{"compound": "rutile GeO2", "space_group": "P42/mnm", "system": "V migration by the interstitial mechanism, path: the lowest for long-range travel along one line, charge +3", "method": "r²SCAN", "remark": "the supercell may bias an open shell's anisotropy; not checked against measurements", "slope of the migration barrier with tensile biaxial strain in the (001) plane [meV/%]": -45, "slope of the migration barrier with tensile strain under uniaxial stress along [100] [meV/%]": -12}
{"compound": "monoclinic ZrO2", "system": "migration of the Ag interstitial, path: the lowest for long-range travel, charge +2", "method": "r²SCAN", "remark": "a rival form or path lies close; the supercell may bias an open shell's anisotropy; not checked against measurements", "slope of the migration barrier with tensile biaxial strain in the (001) plane [meV/%]": -41, "slope of the migration barrier with tensile strain under uniaxial stress along [100] [meV/%]": -50}
{"compound": "cubic CaF2", "system": "migration of the Ni interstitial, path: the lowest for long-range travel, charge +2", "method": "GGA-PBEsol", "remark": "a rival form or path lies close; the supercell may bias an open shell's anisotropy; not checked against measurements", "slope of the migration barrier with tensile biaxial strain in the (001) plane (minimum over orientations) [meV/%]": -118, "slope of the migration barrier with tensile biaxial strain in the (001) plane (maximum over orientations) [meV/%]": -52, "slope of the migration barrier with tensile strain under uniaxial stress along [110] (minimum over orientations) [meV/%]": -107, "slope of the migration barrier with tensile strain under uniaxial stress along [110] (maximum over orientations) [meV/%]": 46}